First-principles data

Task: estimate the PBEsol+DMFT result for the (100) surface of ZrMn2P2 in I4/mmm (5.7 Å film).
Answer: largest lasting moment of a d shell in the paramagnet 1.831 μB, largest instantaneous moment of a d shell 2.554 μB and mass enhancement of the quasiparticles 2.846

Q: What does LDA give for the intermetallic La2PtPd2(010) surface in Immm (13.3 Å thick layer)?
A: The work function is 3.81 eV.

Q: What does AM05 give for a Pb atom occupying a Bi lattice site (PbBi) in intermetallic Ti6ZnBi in Pm-3 (substitution level 1/4)?
A: The density of states within about 0.4 eV of the Fermi level is 1.416 states/eV per atom.

Q: What does PBEsol give for Al2As4B4PSb in Cm?
A: The bulk modulus is 104 GPa.

Task: estimate the r²SCAN result for a neutral Fe vacancy (VFe) in intermetallic FeRh2Al3 in P4/mmm (24-atom simulation cell).
Answer: mean outward shift of the defect site's first shell of neighbours 0.001 Å and largest shift of a host atom 0.014 Å

Task: estimate the HSE06 result for a Pt atom occupying a Si lattice site (PtSi) in β-Mg2O4Si (substitution level 1/8).
Answer: lattice constant a 5.705 Å, lattice constant b 11.56 Å, lattice constant c 8.333 Å, mean distance from the doped site to its 4 nearest neighbours 1.967 Å and change in volume per atom 2.151 %

Q: What does r²SCAN give for the intermetallic Au3GaSn(100) surface in P21/m (10.9 Å thick layer)?
A: The work function is 4.59 eV.

Task: estimate the HSE06 result for neutral antisite Mg on the Ga sublattice (MgGa) (site 1 of 3) in intermetallic MgGa5 in C2/m (36-atom simulation cell).
Answer: density of states within about 0.4 eV of the Fermi level 0.325 states/eV per atom